When an O atom (bonded to 2 O) of intact adsorbed O3 on bare In0.5Ga0.5As(110) (coverage 0.69 per nm²) is calculated with r²SCAN+rVV10 (remark: the alloy is an ordered stand-in; at best metastable, as a reacted form is lower), the smallest bonded O–O distance is 1.43 Å, the longest O–O bond length is 1.44 Å and the height above the topmost non-hydrogen atom of the adsorbate-free surface is 0.5 Å.